First-principles data

We ran r²SCAN on a Zn dopant on a Li site (site 2 of 2) in Li4CuFeCl8 (No. 12) (1 in 8) (remark: doubtful: it includes the strain energy of another functional's geometry) and found that its substitution energy E_sub is 1.6 eV. We ran GGA-PBEsol on the (10-10) surface of 2H-GaP (6.6 Å film) and found that its CBM depth below vacuum is 3.9 eV. Experimentally, GaP (F-43m) has an electron affinity of 3.7 eV. When I substituting for Te (site 3 of 6) in BiSb3Te6 (P1) (1 in 18) is calculated with GGA-PBE (remark: doubtful: it includes the strain energy of another functional's geometry), the substitution energy E_sub is 0.1 eV. We ran GGA-PBE on the (001) surface of rock-salt PbTe (No. 225) (13.1 Å film) and found that its ionization potential (IP) is 4.6 eV. When PbTe (Fm-3m) is measured, the ionisation energy is 4.9 eV (photoemission threshold). When the (10-10) surface of wurtzite AlN (No. 186) (13.5 Å film) is calculated with HSE06@PBE, the calculated lowest direct band-gap energy E_dir is 4.118 eV. Experiment gives bulk AlN (P63mc) a band gap of 6.0 eV (direct). We ran HSE on Al2GaTe2S2 (No. 6) and found that its calculated energy band gap is 0.9 eV. We ran PW91 on the (100) surface of LiAl3 (I4/mmm) (8.1 Å film) and found that its DOS near EF (about ±0.2 eV) is 0.380 states/eV per atom. When YGaAlN3 (No. 9) is calculated with r2SCAN+D3(BJ)-ATM, the effective mass of electrons is 0.62 mₑ.